First-principles data

threefold-coordinated Si atom (O_3≡Si•) near the interface of SiO₂ on Si(001) (model 4), 3.3 Å into a-SiO₂ from interface 1, EF = E_VBM(Si), H₂ molecule reference; hybrid DFT (HSE06) (remark: one site in one model; its depth differs with its charge; not checked against measurements); E_f from the H-passivated site, q = +1 1.14 eV